At the HSE06 on r2SCAN+rVV10 geometries level, hexagonal 2H-MoS<sub>2</sub> (P63/mmc) with Mo sites 4.17% occupied by Ru (7.7×10²⁰ dopants/cm³) (bulk layered crystal, periodic neutral dopants, undoped r2SCAN+rVV10 lattice, site symmetry mm2, no SOC) (remark: not checked against measurements; another form is close in energy, and other methods may prefer it; the valence band edge is ill-defined) shows a theoretical average second-lowest impurity-band energy in the gap above the valence-band edge of 1.35 eV, a theoretical lower edge of the second-lowest in-gap impurity band relative to the valence band maximum of 1.16 eV, a theoretical highest energy of the second in-gap impurity band from the bottom above the top of the valence band of 1.41 eV, a band filling of the second-lowest impurity band inside the gap of 0.0 %, a fraction of the second-lowest impurity band in the gap localized on Ru of 24 % and a Ru-neighbor share of the second-lowest in-gap impurity band of 13 %.

At the transition-state theory on RPBE//r2SCAN+rVV10 level, the etch step (*Ge)(*GeH)2GeI + I(g) → (*GeH)2GeI2 + *Ge• (I• breaking the Ge-Ge back bond) on Ge(110) with one H bonded to every outermost Ge atom (1.36 nm² surface cell) (remark: r2SCAN+rVV10 missed its lab check on barriers; semilocal DFT tends to lower or remove radicals' barriers) shows a log10 k (k in s⁻¹) at 25 °C, starting from the adsorbed state of 5.0, a log10 k (k in s⁻¹) at 250 °C, starting from the adsorbed state of 8.4 and a log10 k (k in s⁻¹) at 600 °C, starting from the adsorbed state of 10.2.

According to DFT-r2SCAN, a V_O–H pair near the monoclinic HfO<sub>2</sub>(001)/amorphous SiO<sub>2</sub> heterointerface (z = 0.2 Å into m-HfO<sub>2</sub>, with z = 0 at interface 1) (remark: one site in one model; the passivant doesn't stay bonded at the defect; its depth differs with its charge; this method missed its lab check) has an O-H bond length, charge state +3 of 0.968 angstrom, a harmonic O-H stretch wavenumber, charge state +3 of 3724 1/cm, an O-H stretch wavenumber with anharmonic correction, charge +3 of 3553 1/cm, a harmonic O–²H stretching frequency, charge state +3 of 2711 1/cm and an anharmonic fundamental O–²H stretch wavenumber, charge state +3 of 2620 1/cm.

At the DFT-r2SCAN level, a Zn atom (bonded to 4 O; 3.91 Å from the defect) at an O vacancy holding two H (charge +2; as one H on metal and a hydroxyl; the missing O was bonded to 2 In and 2 Zn; nearest metals Zn at 1.9 Å, In at 2.2 Å, In at 2.5 Å, Zn at 2.6 Å and Ga at 3.3 Å) in amorphous In-Ga-Zn oxide (In:Ga:Zn = 1:1:2) (remark: not checked against measurements; a learned potential made the glass; without the cell's charged background, about 0.2 eV higher per unit of positive charge; with the core hole its sign may differ) shows an initial-state Zn 1s core-level shift (CLS) from the mean Zn binding energy in the defect-free film of -0.25 eV and a defect-induced initial-state shift in the Zn 1s binding energy of the same atom of -0.06 eV.

According to rev-vdW-DF2, outward diffusion of F at the N-terminated ε-TaN(10-11) surface (1.2 F atoms/nm², from the lowest-energy site at a depth of 2.15–4.3 Å to the lowest-energy site within 2.15 Å below the surface) (remark: not checked against measurements; the saddle leads to a state with a displaced host atom) has an energy barrier for the entire pathway, neglecting zero-point vibrational energy of 2.69 eV, a shift in activation energy due to zero-point vibrations of -0.03 eV and a preexponential factor A at 300 °C of 1e+13 s⁻¹.

According to DD-PBE0 on HSE06 geometries, a Mg<sub>Al</sub>-Mg<sub>Al</sub> pair in alpha-Al<sub>2</sub>O<sub>3</sub> (S = 1 center with charge 0, pseudo-C<sub>i</sub> symmetry) has a N↑ − N↓ summed over all Al atoms of -0.03 electrons, a N↑ − N↓ summed over all Mg atoms of 0.01 electrons and a N↑ − N↓ summed over all O atoms of 2.02 electrons.

At the r2SCAN+rVV10 on rescaled rev-vdW-DF2 geometries level, Ag_Si defect 2.3 Å beneath the Mo/Si-terminated tetragonal MoSi<sub>2</sub>(110) surface (remark: the same calculation in rev-vdW-DF2 missed its lab check on pure metals) shows an E<sub>f</sub>(Ag_Si) with respect to solid Ag and Si of 3.39 eV.

According to r2SCAN molecular dynamics, the Sb recoil in Sb<sub>2</sub>Te<sub>3</sub> (tetradymite, CN = 6 (Te), 140-atom cell, T = 0 K, r2SCAN+rVV10 cell parameters, knock-on direction ≈3° off [0001] and 53° off the line to a bonded neighbour, straight path missing the Te atom 4.8 Å ahead by 2.2 Å) has a highest kinetic energy reached by any atom except the primary knock-on atom after a recoil of 4 eV of 0.7 eV, a highest kinetic energy reached by any atom except the primary knock-on atom after a recoil of 4.38 eV of 0.7 eV, a highest kinetic energy reached by any atom except the primary knock-on atom after a recoil of 4.8 eV of 0.7 eV, a highest kinetic energy reached by any atom except the primary knock-on atom after a recoil of 5.76 eV of 0.7 eV and a highest kinetic energy reached by any atom except the primary knock-on atom after a recoil of 6.91 eV of 0.7 eV.

According to TASK on r2SCAN geometries, GaP (F-43m) with a substitutional germanium concentration of 1.5×10²¹ cm⁻³ (6.25% of the phosphorus sublattice) (without spin-orbit coupling, periodic arrangement of neutral dopant atoms, undoped bulk r2SCAN cell dimensions) (remark: the same calculation in HSE06 missed its lab check) has a Drude effective mass for an equal density of holes in the rigid bands of the undoped host of 0.461 m₀ and a ħω_p (unscreened, undoped host in the RBA, equal hole density) of 2.15 eV.

According to DFT-r2SCAN, Ru replacing Si at the (113) twin boundary in C54-phase TiSi<sub>2</sub> (0.72 nm² of boundary area per solute atom, cell axes in order of increasing length a, b, c) (remark: not checked against measurements) has a minimum segregation energy over all sites, relative to a substitutional site in bulk TiSi<sub>2</sub> (negative if bound) of -2.44 eV.

At the rev-vdW-DF2 level, the band of the Ga-N stretch of NH2 bonded to Ga (2 modes per cell) at the reacting site before the step N-H* + SiMe3(NMe2) → N-SiMe3* + HNMe2 on GaN(10-10), with one NH2 on each top Ga and one H on each top N (1.0 nm² cell) shows a mean bond distance of the stretching bonds of 1.904 angstrom.

At the DD-RSH-CAM level, a Cd<sub>Ge</sub> center in rutile GeO<sub>2</sub> shows a 300 K emission peak width (FWHM) for capture of a CBM electron by the -1 charge state of 0.63 eV.

According to harmonic transition-state theory on optB88-vdW//rev-vdW-DF2, the dissociation of Ni(CH<sub>3</sub>C(CH<sub>2</sub>)CH<sub>3</sub>)* into Ni* and CH<sub>3</sub>C(CH<sub>2</sub>)CH<sub>3</sub>* on Al-terminated NiAl(100) (remark: the same calculation in rev-vdW-DF2 missed its lab check on barriers; the barrier may be too low, as DFT didn't follow the whole path) has a base-10 logarithm of the forward reaction rate constant in s⁻¹ at 200 °C of 5.2, a base-10 logarithm of the forward reaction rate constant in s⁻¹ at 300 °C of 6.4, a base-10 logarithm of the forward reaction rate constant in s⁻¹ at 400 °C of 7.3 and a log10 of the reverse reaction rate per site in s⁻¹ at unit coverages and 300 °C of 5.4.

At the transition-state theory with Eckart tunneling on CCSD(T)//ωB97X-D3(BJ) level, the abstraction reaction SnCl<sub>2</sub> + GeH<sub>3</sub> → SnCl + GeH<sub>3</sub>Cl in the gas phase (remark: this method's rates of abstraction were about tenfold off measurements; overstated, as the saddle lies below the reactants; its basis overbinds saddles with such heavy atoms, so the barrier is probably too low) shows a log10 of the bimolecular rate constant in cm³/(molecule·s) at 100 °C (high-pressure limit) of -13.4, a log10 of the bimolecular rate constant in cm³/(molecule·s) at 200 °C (high-pressure limit) of -13.5, a log10 of the bimolecular rate constant in cm³/(molecule·s) at 300 °C (high-pressure limit) of -13.4 and a log10 of the bimolecular rate constant in cm³/(molecule·s) at 400 °C (high-pressure limit) of -13.4.

At the HISS level, a Si3≡C• dangling bond near the SiO<sub>2</sub>/4H-SiC polar-face interfaces, model 3 (0.8 Å into the 4H-SiC from interface 2, the C face, (000-1), of 4H-SiC against SiO2, total charge 0, reaction: C• + H2 → C-H + H) (remark: one path at one site in one model; the same calculation in HSE06 missed its lab check) shows a forward energy barrier of 0.30 eV, an E<sub>a</sub>,rev of 0.37 eV and an energy of the final state relative to the initial state of -0.07 eV.

According to r2SCAN ΔSCF, S on O's site next to Zr on Si's site in α-quartz SiO2 (space group P3221) (charge +2, atom: Zr with 6 O at 1.89 to 2.49 Å and 1 S at 3.02 Å, part of the defect) (remark: such values missed their lab check, which had only other elements) has a Zr 3d XPS chemical shift vs. Zr on the Si site (q = 0) of 2.86 eV, a Zr 3d initial-state CLS vs. Zr_Si (q = 0) of 3.26 eV and a final-state contribution to the Zr 3d core-level shift relative to Zr on the Si site in charge state 0 of -0.40 eV.